1. SnONH (Pnma), (210) surface: r²SCAN+rVV10 surface formation energy 1.40 J/m2
2. Li3C20Cl (Cmmm, no. 65): r²SCAN formation energy from the elements -0.16 eV/atom
3. ZnBeTe2 (P-4m2, no. 115), temperature: 300: Boltzmann equation in PET-MAD, on a structure that the potential relaxed and DFT didn't mean lattice thermal conductivity κL at 300 K (BTE, machine learning potential) 20.23 W m-1 K-1, largest principal value of the lattice thermal conductivity tensor at 300 K (machine learning interatomic potential, phonon BTE) 22.35 W m-1 K-1, lattice thermal conductivity along the least conductive direction at 300 K (BTE, machine-learned potential) 15.98 W m-1 K-1, highest-to-lowest directional ratio of lattice thermal conductivity κl at 300 K obtained by solving the BTE with a machine learning potential (MLP) 1.40, κL,avg (300 K, isotopically pure, BTE, MLIP) 21.79 W m-1 K-1, MLIP-predicted mean relative line width of the phonon modes at 300 K from the Peierls-Boltzmann equation 0.70 %
4. Fe2CoRh (P4/mmm, no. 123): r²SCAN bulk elastic modulus 199 GPa
5. Lu4Al2O9 (P21/c, no. 14): r²SCAN volumetric mass density 7.70 g/cc, formation energy with respect to competing phases 41 meV atom⁻¹, E_coh 7.00 eV/atom
6. VRu3C (Pm-3m, no. 221): r²SCAN net magnetization 0.16 μB per atom
7. Ca3N2 (C2/m, no. 12), temperature: 300: Boltzmann equation in PET-MAD, on a structure that the potential relaxed and DFT didn't mean lattice thermal conductivity κL at 300 K (BTE, machine learning potential) 3.06 W m-1 K-1, largest principal value of the lattice thermal conductivity tensor at 300 K (machine learning interatomic potential, phonon BTE) 3.64 W m-1 K-1, lattice thermal conductivity along the least conductive direction at 300 K (BTE, machine-learned potential) 2.44 W m-1 K-1, highest-to-lowest directional ratio of lattice thermal conductivity κl at 300 K obtained by solving the BTE with a machine learning potential (MLP) 1.49, κL,avg (300 K, isotopically pure, BTE, MLIP) 3.07 W m-1 K-1, MLIP-predicted mean relative line width of the phonon modes at 300 K from the Peierls-Boltzmann equation 4.31 %
8. BiScSe3 (R3m): r²SCAN bulk elastic modulus 26 GPa
9. Ca3Sb2 (P-3m1): r²SCANh net magnetization 0.00 μB per atom
10. 1T-CoTe2: r²SCAN+rVV10 bulk elastic modulus 54 GPa
11. NaSnTe2 (R-3m), spin-orbit: if heavy: Eliashberg theory (on r²SCAN's linear response, with PBEsol's spin-orbit correction) superconducting Tc within the isotropic approximation to Eliashberg theory 1.6 K, anisotropic Eliashberg Tc (r2SCAN, with any spin-orbit correction) 1.9 K, λ 0.63, logarithmic average phonon frequency ω_log in r2SCAN, including any spin-orbit correction 7.5 meV, Sommerfeld coefficient γ (r2SCAN, SOC-corrected where applicable) 6.96 mJ/(mol K²), clean-limit London penetration depth (r2SCAN, with any spin-orbit correction) 83 nm
12. Bi4AsO4Te (Cmmm), (201) surface: r²SCAN WF 4.43 eV
13. AlC2P (I-42d), (110) surface: r²SCAN surface formation energy 2.74 J/m2
14. BaZnBi2 (I4/mmm): r²SCAN volumetric mass density 7.95 g/cc, formation energy with respect to competing phases 1 meV atom⁻¹, E_coh 2.63 eV/atom, electronic density of states at the Fermi level N(EF) 0.15 per eV per atom; vs experimental value: density = 7.98 g/cm³ (SrZnBi2 type, single crystal, X-ray density, X-ray diffraction)
15. InSb2S4Cl (C2/m): HSE06 computed bandgap energy 1.88 eV
16. B3 BeTe: HSE06 computed Eg (direct) 4.47 eV, computed energy gap including spin-orbit interaction 2.35 eV, volumetric mass density 5.07 g/cc, formation energy with respect to competing phases -500 meV atom⁻¹; vs experimental value: smallest direct gap = 4.2 eV, band gap = 2.8 eV (zinc blende, 300 K, indirect, optical reflection), density = 5.09 g/cm³
17. ZrNb9 (P4/m), (111) surface: r²SCAN WF 3.96 eV
18. NiGeO3 (C2/c): Boltzmann equation in the hybrid HSE06 (remark: without scattering by spins) lattice thermal conductivity anisotropy κ_max/κ_min at 300 K (HSE06) 1.9, κL along the lowest-κL direction (HSE06, 300 K) 8.27 W m-1 K-1, mean phonon thermal conductivity at 300 K from Boltzmann transport with the HSE06 hybrid functional 11.19 W m-1 K-1
19. LiTi5N6 (C2/m): GGA-PBEsol G 198 GPa, Young's modulus of elasticity 477 GPa
20. LaSbSe (P4/nmm), (201) surface: r²SCAN+rVV10 surface formation energy 0.77 J/m2
21. ScAlCO (R-3m, no. 166): HSE06 computed bandgap energy 1.19 eV
22. orthorhombic LaScO3 (Pnma): DD-RSH-CAM with spin-orbit coupling computed energy by which the lowest direct gap exceeds the band gap with the DD-RSH-CAM functional 0.00 eV
23. Ca3VO4 (Pm-3m): r²SCAN+U largest site-resolved magnetic moment 2.38 Bohr magnetons, μ_0M_s 0.00 T, energetic preference for ferromagnetism over the lowest-lying alternative ordering -59 meV per magnetic atom
24. Na2MgSiS4 (C2/c, no. 15): r²SCAN+rVV10 volumetric mass density 2.18 g/cc, formation energy with respect to competing phases 48 meV atom⁻¹, E_coh 3.92 eV/atom